Computed values

crystal, system, method, remark, log10 of the uptake rate on TiN(100) over that on SiO2 (150 °C)
bare TiN(100) versus amorphous SiO2 with 4.1 OH per nm², "initial uptake of tricarbonyl(trimethylenemethane)ruthenium after the inhibitor pivalic acid (100 Pa; a full layer wherever it stays), precursor pressure of 10 Pa", transition-state theory on rev-vdW-DF2//r2SCAN+rVV10 (no better than guessing on published processes), "this method missed its lab check on sticking probabilities; first steps on ideal surfaces, not a film's selectivity; one patch of a glass that a learned potential made; the reference surface relaxed to a lower form; the slab has a lower form; this approach missed its lab check on selectivity; uptake on SiO2 may be too high; uptake on TiN(100) may be too low", -51.6